## free-standing brookite TiO2 nanosheet with (010) faces and 3 cation layers, indices defined for lattice constants 9.2, 5.4, 5.1 Å, nothing adsorbed
LDA on r²SCAN+rVV10 geometries results
remark: not checked against measurements; these methods wrongly put other TiO2 phases below rutile
total energy minus that of the bulk rutile (P42/mnm) phase: 533.5 meV per cation
bulk transformation energy from rutile (P42/mnm) to the polymorph from which the slab was cut: -31.7 meV per cation